Simulation summary

Compound & Symmetry & System & Functional & Remark & top zone-centre optical mode [cm-1] \\
\hline
gamma-TiCu & - & 8 GPa & EAM (force field) & without LO-TO splitting & 300 \\
Rb2Sn2O3 & R-3m & on the lattice of K2Sn2O3 & r²SCAN & without LO-TO splitting & 723 \\
B2 YZn & Pm-3m & +1% equibiaxial strain in (111) & PET-MAD-S 1.6 (machine-learned potential) & without LO-TO splitting & 146 \\
C & - & nanosheet, isotropic in-plane strain of +1.2% & AIREBO (force field) & without LO-TO splitting & 1662 \\